Formula & Symmetry & Case & Theory & Remark & Result \\
\hline
Nb & Im-3m & in shear on (123) along [11-1], other stresses relaxed & r²SCAN & the structure may change to another form before the highest stress & true shear stress τ at γ = 17.5% 6.62 GPa; true shear stress τ at γ = 21% 8.09 GPa; true shear stress τ at γ = 24.5% 9.01 GPa; true shear stress τ at γ = 26.2% 8.96 GPa \\
germanium & Fd-3m & ordered alloy with Si substituting for 1 of 2 Ge atoms, charge-neutral GeSi cell with F-43m symmetry, sheared on the (111) plane in the [11-2] direction, remaining stresses relaxed to zero & RPBE & - & true shear stress τ at γ = 1.4% 0.66 GPa; true shear stress τ at γ = 3.5% 1.61 GPa; true shear stress τ at γ = 7% 3.03 GPa; true shear stress τ at γ = 10.5% 4.25 GPa; true shear stress τ at γ = 14% 5.18 GPa; true shear stress τ at γ = 17.5% 5.82 GPa \\
cobalt disilicide & Fm-3m & C1 fluorite lattice, fully relaxed shear along [110] on the (001) plane & RPBE & past the first instability in r2SCAN & true shear stress τ at γ = 12.2% 7.82 GPa; true shear stress τ at γ = 14% 8.02 GPa; true shear stress τ at γ = 17.5% 10.3 GPa; true shear stress τ at γ = 21% 13.7 GPa; true shear stress τ at γ = 24.5% 16.9 GPa; true shear stress τ at γ = 28% 19.7 GPa \\
Ir & Fm-3m & in shear on (110) along [1-10], other stresses relaxed & r²SCAN & past the first instability in r2SCAN & true shear stress τ at γ = 14% 24.5 GPa; true shear stress τ at γ = 17.5% 28.8 GPa; true shear stress τ at γ = 21% 31.7 GPa; true shear stress τ at γ = 24.5% 33.1 GPa; true shear stress τ at γ = 28% 33.2 GPa; true shear stress τ at γ = 29.8% 32.8 GPa \\
indium phosphide & F-43m & ordered alloy with Ga substituting for 1 of 4 In atoms, charge-neutral In3GaP4 cell with P-43m symmetry, sheared on the (111) plane in the [11-2] direction, remaining stresses relaxed to zero & RPBE & - & true shear stress τ at γ = 1.4% 0.38 GPa; true shear stress τ at γ = 3.5% 0.91 GPa; true shear stress τ at γ = 7% 1.73 GPa; true shear stress τ at γ = 10.5% 2.43 GPa; true shear stress τ at γ = 14% 3.03 GPa; true shear stress τ at γ = 17.5% 3.52 GPa \\
gallium nitride & P6_3mc & hexagonal wurtzite, shear plane (11-20), shear direction [0001], cell otherwise free to deform & PBEsol & past the first instability in r2SCAN & true shear stress τ at γ = 35% 26.1 GPa; true shear stress τ at γ = 38.5% 25.1 GPa \\
nickel & Fm-3m & (110)[1-10] shear loading, all other σij = 0 & r²SCAN & - & true shear stress τ at γ = 19% 9.03 GPa; true shear stress τ at γ = 21% 8.82 GPa; true shear stress τ at γ = 24.5% 6.58 GPa \\
strontium titanate & Pm-3m & cubic perovskite structure, relaxed shear deformation along [001] on (110) & PBEsol & in r2SCAN the structure is unstable, or nearly so, even before it's strained & true shear stress τ at γ = 1.4% 1.60 GPa; true shear stress τ at γ = 3.5% 4.00 GPa; true shear stress τ at γ = 7% 8.01 GPa; true shear stress τ at γ = 10.5% 12.0 GPa; true shear stress τ at γ = 14% 16.0 GPa; true shear stress τ at γ = 17.5% 19.9 GPa \\